Simulation summary

The I1 stacking fault on (0001) in Ru [P63/mmc] was studied in LDA on r2SCAN geometries (remark: not checked against measurements), where its planar fault energy equals 359 mJ/m².
Within PBEsol on r2SCAN geometries, the I1 stacking fault on (0001) in ZnO [P63mc] (under 2% compressive biaxial strain in the plane) (remark: not checked against measurements) is found to have a planar fault energy of 18.5 mJ/m².
The (111) ISF in Ge [Fd-3m, No. 227] (using a short periodic cell) was studied in r2SCAN (remark: this method missed its lab check on alloys), where its planar fault energy equals 78.4 mJ/m².
The antiphase boundary on (111) in Ni3Si [Pm-3m] (with a shift of 1/2[1-10]) was studied in PBEsol on r2SCAN geometries (remark: the same calculation in r2SCAN missed its lab check), where its planar fault energy equals 552 mJ/m².